When cubic ordered Ba0.5Sr0.5Si2 [F-43m] is calculated with MS-PBEl, the conduction-band effective mass is 0.19 m_e.
When monoclinic PbBiO2F [P21/m] is calculated with EV93 (remark: doubtful), the conduction-band effective mass is 0.64 m_e.
We ran WC on cubic LiScIrSb [F-43m] and found that its conduction-band effective mass is 0.71 m_e.
We ran vdW-DF2 on Na3TaS2Se2 [Fmm2] and found that its conduction-band effective mass is 1.56 m_e.
We ran PBEsol on hexagonal PbZnSSe [P63mc] and found that its conduction-band effective mass is 0.80 m_e.
We ran rev-vdW-DF2 on rhombohedral Sc2InBN4 [R3m] and found that its conduction-band effective mass is 0.36 m_e.
We ran N12 on cubic Rb3OI [Pm-3m] and found that its conduction-band effective mass is 0.30 m_e.
We ran HISS on tetragonal Na2BaSrAs2 [P-4m2] and found that its conduction-band effective mass is 0.21 m_e.
When triclinic Ag2GaBSeS3 [P1] is calculated with r²SCAN, the conduction-band effective mass is 0.20 m_e.
When orthorhombic Sr2Y2LiAgSe6 [Amm2] is calculated with r²SCAN, the conduction-band effective mass is 0.60 m_e.
We ran PBEsol on MgCdZn2S4 [I-42m] and found that its conduction-band effective mass is 0.18 m_e.
When orthorhombic Fr2CuAgTiTe4 [C222] is calculated with PBEsol, the conduction-band effective mass is 0.83 m_e.
When Hf2NiS4 [Cm] is calculated with AM05+U (remark: doubtful: the gap is so narrow that the bands may be inverted), the conduction-band effective mass is 0.58 m_e.
When triclinic Al4TeSeS2Br4 [P1] is calculated with r2SCAN+D4 (remark: doubtful), the conduction-band effective mass is 0.48 m_e.
When rhombohedral ScAuO2 [R-3m] is calculated with PBEsol, the conduction-band effective mass is 0.35 m_e.
We ran r2SCAN+D4 on monoclinic ZnMg3SeTe2S [Pm] and found that its conduction-band effective mass is 0.21 m_e.
We ran TASK on tetragonal YLuV2O8 [I-4] and found that its conduction-band effective mass is 2.95 m_e.
When rhombohedral KAuH2 [R-3m] is calculated with PBEsol, the conduction-band effective mass is 0.53 m_e.
When tetragonal Li2BaSrSb2 [P-4m2] is calculated with LDA, the conduction-band effective mass is 1.18 m_e.
We ran PBEsol on Na2InAlSe4 [I-4] and found that its conduction-band effective mass is 0.22 m_e.
When Sc2Te3 [R-3c] is calculated with AM05 (remark: doubtful), the conduction-band effective mass is 0.23 m_e.
We ran MS0 on tetragonal MgBeZn2O4 [I-42m] and found that its conduction-band effective mass is 0.31 m_e.
We ran AK13 on orthorhombic Rb2K3AgO2Te [Pmm2] (remark: doubtful) and found that its conduction-band effective mass is 2.80 m_e.
We ran optB88-vdW on trigonal W2Mo2S7Se [P3m1] and found that its conduction-band effective mass is 0.66 m_e.